Calculated properties

Task: estimate the rev-vdW-DF2 result for Ag3Br (space group Pmma).
Answer: net magnetic moment μ 0.00 μB per atom

Q: What does Boltzmann equation in r²SCAN give for pyrite-type palladium difluoride (temperature: 300) (remark: without scattering by spins)?
A: The average κ_L at 300 K (BTE, r2SCAN) is 10.55 W m⁻¹ K⁻¹, the 300 K lattice thermal conductivity (LTC) in the lowest-κ direction from r2SCAN Boltzmann transport calculations is 10.55 W m⁻¹ K⁻¹ and the κ_L anisotropy (max/min) at 300 K from the r²SCAN phonon BTE is 1.00.